Calculations on the (010) surface of Pt2GeSi (Pmc21) (18.3 Å film) with PBE yield a ⟨d_NN⟩ of 2.430 angstrom, a slab thickness d between the centres of the outermost atoms of 16.79 angstrom and a minimum nearest-neighbour distance of 2.342 angstrom.
With PBE+D3(BJ), we obtain for a nanosheet of HfSe₂Te₂Zr (C2/m) (1L nanosheet) a ⟨d_NN⟩ of 2.742 angstrom, a vertical distance between the top and bottom atoms of 3.729 angstrom, a length of lattice vector a of 3.816 angstrom and a unit-cell edge length b of 6.605 angstrom.
Calculations on silicon replacing arsenic (next to 2 Al and 2 Ga) in AlAs₃Ga₂ (Imm2) (Si doping level: 16.7%) with PBE yield a length of lattice vector a of 4.046 angstrom, a unit-cell edge length b of 12.23 angstrom, a unit-cell parameter c of 5.777 angstrom, a ⟨d_NN⟩ (dopant site, 4-fold coordination) of 2.450 angstrom and a relative change in volume per atom of -0.115 %.
Calculations on Zn substituting for Al (site 2 of 2) in InAlN2 (P3m1) (1 in 8) with PBEsol yield a substitutional energy of 3.69 eV.
With MACE-MPA-0 (machine-learned potential), we obtain for CCrMoN (P3m1) a frequency of the lowest Γ-point optical mode (negative values denote imaginary frequencies) of 148.1 cm^-1.
Calculations on the (10-10) surface of Mg2SnZn3S3Se3 (P31m) (18.1 Å film) with r2SCAN+D3(BJ)-ATM yield an ionization energy of 4.98 eV.
With PBE, we obtain for AsIn₅N₄ (100) (Imm2) (film 3.7 angstroms in thickness) an ionization energy of 5.23 eV.
With r²SCAN, we obtain for silver replacing zinc (site 5 of 5) in MgO₆Zn₅ (Cm) (1/15 substitution) a length of lattice vector a of 11.88 angstrom, a unit-cell edge length b of 3.258 angstrom, a unit-cell parameter c of 7.693 angstrom, a ⟨d_NN⟩ (dopant site, 4-fold coordination) of 2.215 angstrom and a relative change in volume per atom of 1.611 %.
With PBE, we obtain for the (110) surface of RuO2 (Pa-3) (6.8 Å film) a workfunction of 4.82 eV. Measurements on RuO2 (tetragonal, P42/mnm) find a work function of 5.2 eV.
With PET-MAD-S 1.6 (machine-learned potential), we obtain for Ca₂N₂W (010) (C2/m) (film 5.2 angstroms in thickness) a surface energy σ of 0.92 J/m^2.
Calculations on InN₂Sc (001) (I4₁/amd) (film 6.8 angstroms in thickness) with PBEsol yield a ⟨d_NN⟩ of 2.204 angstrom, a slab thickness d between the centres of the outermost atoms of 4.610 angstrom and a minimum nearest-neighbour distance of 2.103 angstrom.
Calculations on zinc-blende aluminum phosphide (110) (F4̄3m) (film 3.8 angstroms in thickness) with PBE yield an ionization energy of 6.04 eV.